First-principles data

r2SCAN with HSE06 band edges gives F on O's site in La2Zn2O5 [Pnma] (site 8d at 0.21 0.52 0.29) a transition level above valence band (+1/-1) of 2.96 eV and a transition level below conduction band (+1/-1) of 0.44 eV.
r2SCAN meta-GGA gives Y2RuIrGa (010) [Imm2] (terminated by Y over RuIrGa) a work function of 2.48 eV.
r2SCAN meta-GGA predicts that vacancy-mediated As diffusion on the Te sublattice in ZnTe (charge state +1) has a migration barrier (in all three dimensions) of 2.22 eV and a top of the highest hop in which the guest moves of 2.22 eV.
r2SCAN meta-GGA predicts that the (0001) surface of Y4RhIr2 [R-3m] (ending in Y over Ir) has an outer atoms move out from slab middle (Y) of -0.05 Å.
r2SCAN meta-GGA predicts that Zn2InGa2 (101) [I4/mmm] (terminated by In over Ga and, on the other side, terminated by Ga over Zn) has a mean surface energy of 0.70 J/m² and a mean tensile surface stress averaged over directions of 0.6 N/m.
r2SCAN with HSE06 band edges predicts that interstitial Sr in Sr3GeO5 [P4/ncc] (remark: further charges may be stable) has a transition level above valence band (+2/0) of 3.18 eV and a transition level below conduction band (+2/0) of 1.45 eV.
r2SCAN meta-GGA gives the (001) facet of Sc2(SeO3)(SeO4)(TeO3) [P2_1/c] (terminated by O over O, Se and Te) a filled surface states above valence top of 0.20 eV and a tensile surface stress averaged over directions of 0.4 N/m.
r2SCAN meta-GGA gives Zr21S8 (110) [I4/m] (terminated by S over 3 Zr) a work function of 3.50 eV.
r2SCAN with HSE06 band edges gives interstitial H in SrO2 [Pnma] (in equilibrium with the phases into which the crystal would decompose) (remark: further charges may be stable) a formation energy with Fermi level at valence band top (charge +1) of 0.77 eV, a formation energy with Fermi level at valence band top (charge 0) of 0.60 eV and a formation energy with Fermi level at valence band top (charge -1) of 2.11 eV.
r2SCAN with HSE06 band edges gives a Be-site vacancy in Ag2BeGeSe4 [I-4] (in the growth that favours it most) (remark: further charges may be stable) a formation energy with Fermi level in mid gap of 0.43 eV.
r2SCAN with HSE06 band edges gives P on Si's site in Mg2SiSe4 [Pnma] (remark: further charges may be stable) an emission width at 300 K (hole capture at charge -1) of 0.51 eV.
r2SCAN+rVV10 gives HoPo (110) [Fm-3m] (terminated by HoPo over HoPo) an outer atoms move out from slab middle (Ho) of -0.28 Å and an outer atoms move out from slab middle (Po) of 0.22 Å.